At the rev-vdW-DF2 level, VPt2S3Se3 [Cm] (on the lattice of SnPt2S3Se3) shows a density of states N(E) averaged over approximately E_F ± 0.2 eV of 0.549 states/eV per atom, a spin polarisation of the electronic states near the Fermi level of 75.57 % and a largest local magnetic moment (spin contribution) of 1.341 Bohr magnetons.